Ti4ZnAl11 intermetallic (space group P4mm, no. 99), Al-site Cd (site 4 of 7), 4.55% Cd | DFT-r2SCAN | average DOS within approximately ±0.4 eV of the Fermi level 0.375 states/eV per atom